| compound | symmetry | case | method | remark | result |
|---|---|---|---|---|---|
| monoclinic As3In4N | P2_1 | V_In⁰ (site 4 of 4), simulation box of 32 atoms | SCAN+rVV10 | - | theoretical E_gap (HOMO-LUMO) 0.000 eV |
| trigonal CrO6OsTl | P312 | - | HSE06 | doubtful: the moment doesn't fit the electron count, so bands are partly filled on this k-mesh | theoretical E_gap (HOMO-LUMO) 0.000 eV; largest atomic spin magnetic moment 2.570 μ_B |
| M'-GdO4Ta | - | Ru_Ta, 1/4 substitution | PBE0 | - | theoretical E_gap (HOMO-LUMO) 3.288 eV; total magnetization of the cell 31 μ_B; largest atomic spin magnetic moment 6.853 μ_B |
| Sn2WMoS8 | P3m1 | neutral Sn vacancy (site 1 of 2), 36-atom cell | optB88-vdW | - | theoretical E_gap (HOMO-LUMO) 0.000 eV |
| rhombohedral MgSe7Zn6 | R3m | H_i⁰, simulation box of 42 atoms | HSE06 | - | theoretical E_gap (HOMO-LUMO) 0.000 eV |
| monoclinic CdCu2GeSe2Te2 | C2 | - | HSE06 | - | theoretical E_gap (HOMO-LUMO) 0.766 eV |
| hexagonal Br3RbV | P6_3/mmc | - | PBEsol | - | theoretical E_gap (HOMO-LUMO) 0.165 eV |
| tetragonal Pb2SSe3Sn2 | P4mm | Bi_Se (site 2 of 3), 1/12 substitution | LDA | - | theoretical E_gap (HOMO-LUMO) 0.000 eV |
| černýite (CdCu2S4Sn) | - | Ca_Cu, 25% Ca substitution | HSE06 | - | theoretical E_gap (HOMO-LUMO) 0.000 eV |
| monoclinic Ge4S3Se4Sn3 | Cm | Li_Ge (site 2 of 4), 1/12 substitution | rev-vdW-DF2 | - | theoretical E_gap (HOMO-LUMO) 0.000 eV |
| trigonal BiNa3 | P-3c1 | Si_Bi, 1/6 substitution | r2SCAN | - | theoretical E_gap (HOMO-LUMO) 0.000 eV |
| In8As7Sb | R3 | P substituting for As (site 3 of 3), 1 in 14 | HSE06 | doubtful: the k-points may have missed a band edge, or a crossing of bands | theoretical E_gap (HOMO-LUMO) 0.039 eV |